crystal; space group; system; theory; remark; defect formation energy [eV]
Au3Cu7Ga4; P-1; neutral Au-on-Ga antisite (next to 4 Au and 6 Cu), 28-atom cell, from the pure elements; HSE; doubtful: it includes the strain energy of another functional's geometry; 0.30
Ga1 Ir2 Mg2; P4/mbm; neutral magnesium vacancy, 40-atom cell, from the pure elements; r²SCAN; doubtful; 2.45
In2 Ni6 Sb1 Sn1; P6̄m2; neutral antimony-on-indium antisite defect, 30-atom cell, from the pure elements; HSE; doubtful: it includes the strain energy of another functional's geometry; -0.80
CuSn2SeS3; R-3m; neutral Sn-on-S antisite, 28-atom cell, from the pure elements; LDA; -; 1.59
Cs3Na3As2; R-3m; neutral Na vacancy, 32-atom cell, from the pure elements; r2SCAN+D3(BJ); -; 1.26
UCdO4; Cmmm; neutral U-on-Cd antisite, 24-atom cell, from the pure elements; MACE-MPA-0 (machine-learned potential); -; -5.71
Al1 Fe1 Li2 O4; Pmn2₁; neutral oxygen vacancy (site 1 of 3), 32-atom cell, from the pure elements; GGA-PBEsol; doubtful; 4.40
Pb6 Se5 Te1; Pmmm; neutral tellurium-on-selenium antisite defect (site 3 of 3), 24-atom cell, from the pure elements; GGA-PBEsol; -; 0.36
MgPd4In3; I4/mmm; neutral Pd-on-In antisite (8-fold site), 32-atom cell, from the pure elements; MACE-MPA-0 (machine-learned potential); -; 0.55
Ga2 Mn1 O8 W1; Cmmm; neutral oxygen self-interstitial, 24-atom cell, from the pure elements; r²SCAN; -; 2.32
B2 In3 Rh6 Sn2; P6̄2m; neutral tin vacancy, 26-atom cell, from the pure elements; optB88-vdW; doubtful: it includes the strain energy of another functional's geometry; 2.88
Hf3ZrC2N2; C2/m; neutral Hf vacancy (next to 2 C and 4 N), 32-atom cell, from the pure elements; r²SCAN; -; 4.27